First-principles data

| compound | symmetry | system | theory | remark | result |
|---|---|---|---|---|---|
| *MoI₃ → *MoI₂ + *I on Mo₃Si(110) (Si-terminated) | - | - | harmonic transition-state theory on RPBE//rev-vdW-DF2 | - | log10 of the forward rate constant in s⁻¹ at 200 °C 10.1; log10 of the forward rate constant in s⁻¹ at 300 °C 10.4; log10 of the forward rate constant in s⁻¹ at 400 °C 10.7; lg(k_rev/s⁻¹) at 300 °C, site-normalised, unit coverages 10.3 |
| Langmuir–Hinshelwood step RhCl(CO)₂* + AlH₃* → AlH₃Cl* + Rh(CO)₂* on Rh(111) | - | - | optB88-vdW//rev-vdW-DF2 | this method puts whole depositions too far uphill | reaction energy at infinite separation of the adsorbed species -0.75 eV |
| β-gallium oxide | C2/m | Na atom occupying a Ga lattice site, charge -1, spin 1/2, on the Ga site with 6 O at a mean 2.00 Å, about C1 symmetry, nucleus: Ga with 4 O at 1.83 to 1.85 Å, 3.16 Å from the atom with the most spin | DD-PBE0 on HSE06 geometries | - | ⁶⁹Ga quadrupole coupling constant 12.6 MHz; atomic spin population (Voronoi partitioning) -0.002 electrons |
| binding of C₃H₂O₄²⁻ to [Ni(C₃H₂O₄)(H₂O)₄] in water to give [Ni(C₃H₂O₄)₂(H₂O)₂]²⁻ and 2 H₂O | - | ligand, in any protonation state: malonate | LC-ωPBE-D3(BJ)/SMD//B3LYP-D4 with no outer waters | the same calculation in ωB97M-V/SMD missed its lab check; the method's mean absolute error on like measurements is 8.8 log units | decadic logarithm of the complexation constant at 25 °C 10.1 |
| amorphous Sn_2Zn_1O_x | - | - | r²SCAN | a learned potential made the glass; not checked against measurements | percentage of O atoms with coordination number 2 2 %; percentage of O atoms with coordination number 3 74 %; percentage of O atoms with coordination number 4 24 % |
| O vacancy in the near-interface region of amorphous HfO₂ on a single WSe₂ layer | - | a-HfO₂, distance to interface 2: 2.0 Å, site coordination: 3 Hf, E_F = E_VBM(ML WSe₂), reference: O₂ molecule | HISS | one site in one model; a lower structure may be missing; not checked against measurements | E_f (q = +2) 2.65 eV |
| Mo(110)-(2×1) with 0.5 ML of O in threefold hollow sites | - | surface Mo atom (bonded to 2 O and 10 Mo, and to N of the adsorbate; 1.1 Å below the adsorbate-free surface's top heavy atom; one of 2 alike) beside reacted Ta(NMe2)5 (split into C8H24N4Ta (on Mo and O) and C2H6N (on Mo)), areal coverage of 0.89 per square nanometer | r2SCAN ΔSCF on r2SCAN+rVV10 geometries | its lab check passed, but had no case like this; other products may be lower | Mo 3d5/2 core-level binding energy relative to E_F (calibrated against one experimental peak) 228.32 eV; Mo 3d5/2 CLS relative to the substrate component 0.42 eV; initial-state term of ΔE_B(Mo 3d5/2) relative to the substrate line 0.47 eV; Mo 3d5/2 XPS shift due to final-state effects, measured from the substrate's own peak -0.05 eV |
| C | Fd-3m | Si on C's site next to interstitial H, charge -1, atom: Si with 1 H at 1.39 Å and 4 C at 1.74 to 1.78 Å, part of the defect | r2SCAN ΔSCF | such values missed their lab check; the frozen core may make Si's shifts 10 to 20% too large | Si 2p BE shift referenced to the silicon-on-carbon defect with charge 0 -2.19 eV; initial-state contribution to the Si 2p core-level shift relative to substitutional Si on the C site in charge state 0 -1.96 eV; final-state screening term in ΔE_B(Si 2p) relative to Si_C(q = 0) -0.23 eV |
| SiHOC(CH₃)(CHC(CH₃)(O))* → acac* + SiH* on Ru(10-11) | - | acac: acetylacetonate | harmonic transition-state theory on rev-vdW-DF2 | this method missed its lab check on barriers | log10 of the forward rate constant in s⁻¹ at 200 °C 9.2; log10 of the forward rate constant in s⁻¹ at 300 °C 9.8; log10 of the forward rate constant in s⁻¹ at 400 °C 10.3; lg(k_rev/s⁻¹) at 300 °C, site-normalised, unit coverages 1.5 |
| hydroxylated monoclinic ZrO₂ (-111) surface with a bridging OH density of 4.5 nm⁻² | - | H2O adsorbed on a full inhibitor layer of aniline (bound by aniline + OH* → C6H6N* + H2O; 2.3 per nm²), surface cell area 1.33 nm² | transition-state theory on HSE06-D3(BJ)//r2SCAN+rVV10 | r2SCAN+rVV10 missed its lab check on layers' densities and losses | Arrhenius activation energy of molecular desorption at 250 °C 0.77 eV; log10 of the first-order rate constant for molecular desorption in s⁻¹ at 150 °C 7.1; log10 of the first-order rate constant for molecular desorption in s⁻¹ at 250 °C 8.8; log10 of the first-order rate constant for molecular desorption in s⁻¹ at 350 °C 10.0; log10 of the first-order rate constant for molecular desorption in s⁻¹ at 450 °C 10.8 |
| gaseous GaH3(thf) | - | name: trihydrido(tetrahydrofuran)gallium | ωB97X-D3(BJ) | - | E_ZPE 3.826 eV |
| dissociation of adsorbed N(CH₃)₂ into adsorbed CH₃NCH₂ and H on the Si-terminated (111) surface of C54-phase TiSi₂ with 8.8 preadsorbed Si atoms per nm² | - | supercell area of 1.36 nm² | RPBE//rev-vdW-DF2 | not checked against measurements | reaction energy at infinite separation of the adsorbed species 0.73 eV |